| formula | system | theory | remark | one-step enthalpy of activation, 298 K [kJ/mol] |
|---|---|---|---|---|
| gas-phase reaction Al(CH3CH(CH2)CH3)2(acac) → Al(CH3CH(CH2)CH3)(acac)(CH3) + CH3CHCH2 | acac: acetylacetonate | rev-vdW-DF2//PBE0-D3(BJ) | the same calculation in ωB97M-V missed its lab check on main-group barriers | 217.0 |